DFT results

When Cu2In2SSe3 (space group P1) is calculated with HSE06, the calculated min. direct gap is 0.873 eV. In the lab, CuInS0.5Se1.5 (alloy, I-42d) shows a band gap of 1.0 eV (film, spray pyrolysis).
We ran HSE06 on AgAu3In4O8 (space group Imm2, No. 44) and found that its calculated min. direct gap is 1.029 eV.